DFT results

We ran VASP (mBJ) on a 10-µm-thick 3C-C drift layer doped to 1 × 10¹⁶ cm⁻³ and found that its reverse breakdown voltage V$_{BR}$ is 1560 V, its E-field for an electron avalanche coefficient of 10⁴ cm⁻¹ is 5.38 MV/cm and its minimum hole energy for impact ionisation is 7.11 eV. We ran VASP (mBJ) on 1.15-micron-thick Al$_{3}$InAs$_{4}$ with 1E15/cm³ doping and found that its reverse breakdown voltage V$_{BR}$ is 57.8 V, its impact ionisation threshold for electrons is 3.15 eV and its field required for a hole-initiated impact ionization coefficient of 10⁴/cm is 0.587 MV/cm.